{"compound": "Co at the coincidence interface of Ir(111) with two sheets of graphene", "system": "one solute atom per 0.83 nm², matched at 13:16 surface cells, rotated by 13.9°, graphene strained by -0.5% and -0.5%", "method": "r2SCAN+rVV10", "remark": "not checked against measurements; an idealized interface, with no sites tried inside the graphene", "free-surface segregation energy of a solute from a substitutional site in bulk Ir to the Ir fracture surface (negative if bound) [eV]": -0.33}
{"compound": "ordered Hf0.5Zr0.5O2", "space_group": "Pc, No. 7", "system": "La_Zr–Y_Hf, an ordered alloy, in its lowest form at each charge", "method": "HSE06 hybrid DFT", "remark": "not checked against measurements", "lowest principal elastic dipole moment at charge 0 (positive sign: defect expands the lattice) [eV]": 23.1, "P_2 (q = 0), elastic dipole tensor eigenvalue with P_1 ≤ P_2 ≤ P_3 (positive for expansion) [eV]": 27.9, "elastic dipole tensor, max. principal value (q = 0, > 0 for expansion) [eV]": 33.7}
{"compound": "ZrO2(001) (monoclinic, hydroxylated, bridging OH at 7.5 nm⁻²)", "system": "Zr atom (in C9H17N2Zr; bonded to 2 N and 5 C, and to 3 O of the surface) of the adsorbed product of the step O-H* + ZrCp(NMe2)3 → O-Zr(C5H5)(NMe2)2* + HNMe2, coverage 0.93 per nm²", "method": "PBEsol ΔSCF on r2SCAN+rVV10 geometries", "remark": "its lab check passed, but had no case like this; the product may have lower forms; less sure for a transition metal in a compound", "Zr 3d5/2 relative binding energy (substrate line set to zero) [eV]": -0.53}
{"compound": "diamond cubic Si", "system": "Au_Si–N_Si, net spin 1 μB at charge +1 and 2 μB at charge 0", "method": "HISS", "remark": "the spin is unsure; such values missed their lab check", "vertical emission energy for recombination of a conduction band electron with the defect in charge state +1 [eV]": 1.02, "vertical photoionisation energy for electron release from charge state 0 [eV]": 1.29, "E_em^vert (h⁺ capture, initial q = 0) [eV]": 0.13, "Franck-Condon photoionization energy for hole release from charge +1 [eV]": 0.40}
{"compound": "NbB2", "space_group": "P6/mmm, No. 191", "system": "point defect Ni_Nb", "method": "r2SCAN meta-GGA", "partial charge on nickel from Bader analysis [e]": 0.29, "magnetic moment on the Ni atom [μB]": 0, "Ω_rel [Å^3]": -1.2, "minimum Ni-B distance [Å]": 2.07}
{"compound": "chlorinated α-Al2O3(0001), with 5.1 terminal Cl and 5.1 bridging OH per nm²", "system": "Hf atom (in C9H24HfN3; bonded to 3 N, and to 2 Cl and O of the surface) of the adsorbed product of the step O-H* + Hf(NEtMe)4 → O-Hf(NEtMe)3* + HNEtMe, coverage 0.73 per nm²", "method": "HSE06 ΔSCF on r2SCAN+rVV10 geometries", "remark": "its lab check passed, but had no case like this; its calibration, in a metal, may not carry over; the product may have lower forms; less sure for a transition metal in a compound", "binding energy E_b of the hafnium 4f7/2 level with respect to the vacuum level of the surface without adsorbates (calibrated to one measured line) [eV]": 23.75}
{"compound": "Co", "space_group": "Fm-3m, No. 225", "system": "close-packed A-step edge (square microfacet) on the (111) face, unreconstructed, one layer high, from the vicinal (557) surface with terraces 12.0 Å wide", "method": "RPBE on rescaled PBEsol geometries", "remark": "the same calculation in r2SCAN+rVV10 missed its lab check", "step formation energy E_step per unit cell along the step [meV]": 425, "ledge energy per unit length [meV/Å]": 169.2}
{"compound": "HfO2", "space_group": "Pca21", "system": "Lu on Hf's site, charge 0, spin 1/2, about C1 symmetry, nucleus: Hf with 7 O at 2.03 to 2.21 Å, 2.18 Å from the atom with the most spin", "method": "r2SCAN on HSE06 geometries", "remark": "a lower, rearranged state exists; the defect's images may have set the spin's place; the electron may be partly the host's own", "net spin within the atom's Voronoi cell [electrons]": -0.016}
{"compound": "beta-Si3N4", "space_group": "P63/m, No. 176", "system": "Hf_Si–V_N, charge -2, spin 1/2, on the N site with 3 Si at a mean 1.74 Å, about Cs symmetry, nucleus: Si with 4 N at 1.68 to 1.75 Å, 3.29 Å from the atom with the most spin", "method": "PBEsol on HSE06 geometries", "net spin within the atom's Voronoi cell [electrons]": 0.008}
{"compound": "amorphous In-Ga-Zn oxide (In:Ga:Zn = 1:2:1)", "system": "O atom (neighbours Ga at 1.93 Å (which has 5 O), Ga at 1.95 Å (4 O), Zn at 1.98 Å (4 O), Zn at 2.16 Å (5 O)), defect-free, quenched sample 5, 1 eV broadening, energy scale calibrated to ZnO's measured peak", "method": "r2SCAN with a full core hole", "remark": "such values missed their lab check; a learned potential made the glass", "O K-edge XANES onset energy at σ = 0.25 Mb [eV]": 532.58, "O K-edge XAS centroid (528–548 eV) [eV]": 538.77, "O K-edge XAS peak position (1st of 2 peaks) [eV]": 535.3, "absorption peak position E_peak at the O K edge (peak 2 of 2) [eV]": 537.4}
{"compound": "lone As ad-atom directly on GaAs(110), with no layer in between", "method": "r2SCAN+rVV10", "d_min(adatom–Ga) at the saddle point of the lowest-energy hopping path [Å]": 2.39, "adatom z coordinate at the saddle point of the easiest hop, with the clean surface's topmost atom at z = 0 [Å]": 0.74, "Bader charge in the transition state (TS) of the easiest hop [e]": -0.12, "abs(m_s) of the adatom from Hirshfeld partitioning, saddle point of the lowest-barrier hop [μB]": 0.64}
{"compound": "a shorted capacitor of polar (Pca21) Hf0.5Zr0.5O2 (001) between RuAl(110) electrodes", "system": "8 cation planes thick, ordered alloy, CsCl-type RuAl strained to fit the film, abrupt single-domain model, polarization counted from cubic fluorite", "method": "RPBE on r2SCAN+rVV10 geometries", "remark": "the same calculation in r2SCAN+rVV10 missed its lab check; includes any change in the interface's bonding", "electron barrier change ΔΦ_n upon polarization switching (away from the electrode minus toward it) [eV]": -0.06}
{"compound": "reactant complex of the gas-phase protolysis Ta((CH3)3CN)(N(CH3)2)3 + (CH3)3CNH2 → Ta((CH3)3CNH)((CH3)3CN)(N(CH3)2)2 + HN(CH3)2", "system": "singlet", "method": "r2SCAN-D4//ωB97X-D3(BJ)", "remark": "not checked against measurements", "H − H(separated reactants) at 298 K [kJ mol⁻¹]": -36.9}
{"compound": "amorphous In-Ga-Zn oxide (In:Ga:Zn = 2:1:3)", "system": "In atom (bonded to 5 O; 2.92 Å from the defect) at interstitial H (charge -1; as a hydroxyl; nearest metals Zn at 2.5 Å, Ga at 2.7 Å, Zn at 2.7 Å, In at 2.9 Å and In at 2.9 Å)", "method": "LAK on r2SCAN geometries", "remark": "such values missed their lab check, which had only other elements; a learned potential made the glass; it may ionize in a larger cell; metals trap two of the electrons, and in HSE06 such forms are almost never as stable as charge +1; includes a lasting rearrangement of the glass", "nuclear quadrupole interaction constant C_Q(¹¹⁵In) [MHz]": 308}
{"compound": "tetragonal GeO2", "system": "point defect Ni_Ge, net spin 1 μB at charge -1 and 2 μB at charge -2", "method": "DD-r2SCAN", "remark": "a lower electronic state was found; from an extrapolated curve; such barriers missed their lab check, and real ones can be far lower", "classical barrier for hole capture at charge state -2 (configuration-coordinate diagram) [eV]": 0.55}
{"compound": "CO/RhSi(011) (MnP-type, b < a < c setting, Si-terminated) with 3.8 Cl/nm² preadsorbed", "system": "1.58 nm² cell", "method": "rev-vdW-DF2", "remark": "this method missed its lab check on clean surfaces", "E_ads (negative if bound) [eV]": -1.44, "adsorption energy penalty vs. the clean surface (positive = weaker binding) [eV]": -0.16}